When KNa2PO4 in I-42m is calculated with r2SCAN, the density is 2.714 g/cm³, the mean distance to the nearest neighbour is 1.888 Å, the lattice constant a is 5.577 Å, the lattice constant c is 7.085 Å and the mean distance from the P site to its 4 nearest neighbours is 1.549 Å.
We ran PET-OMAD-S (machine-learned potential) on ordered AgAlSe1.5Te0.5 in C2 (-3% biaxial strain parallel to (001)) and found that its volume is 24.8 Å³/atom.
We ran HSE06 on Ga2Al4P5As in P3m1 and found that its theoretical smallest direct gap is 2.587 eV.
When KCl2 in C2/m is calculated with HSE06 (remark: without LO-TO splitting), the highest zone-center phonon is 461 cm-1.
We ran HISS on Au2CrO2 in P-3m1 (+1% (0001) biaxial strain, out-of-plane dimension fixed) and found that its spin polarisation near the Fermi level is 55.00 %, its largest spin moment on one atom is 2.627 μB, its energy relative to the unstrained cell is 2.877 meV/atom and its mean in-plane stress, positive in tension is 3.449 GPa.
We ran PBEsol on ordered AlP0.75Sb0.25 in R3m (ε = +2.4% along [0001], all other strain components zero) and found that its density of states within about 0.2 eV of the Fermi level is 0.061 states/eV per atom, its energy relative to the unstrained cell is 5.731 meV/atom and its uniaxial stress, positive in tension is 3.417 GPa.
We ran PET-OMat-S (machine-learned potential) on In2AlAsSb2 in P3m1 and found that its formation energy is -0.17 eV/atom.
When KTl2NbSe4 in I-42m is calculated with TPSS, the formation energy is -0.78 eV/atom.